Simulation summary

PbCs2Br4 [C2/m, #12]
functional: DFT-PBEsol
arithmetic mean of the Voigt and Reuss shear moduli: 8.07 GPa
isotropic Young's modulus in the Voigt–Reuss–Hill (VRH) scheme: 20.68 GPa
ν (Hill average): 0.281
aggregate compressional wave velocity VP: 2.331 km s⁻¹
vt (polycrystal): 1.286 km s⁻¹

NiMg5 [P-62m, #189], neutral Mg-site vacancy (V(Mg)) (next to 10 Mg and 2 Ni), Ni-rich environment, 36 atoms per supercell
functional: DFT-HSE06
remark: doubtful: it includes the strain energy of another functional's geometry
formation energy E_f: 0.51 eV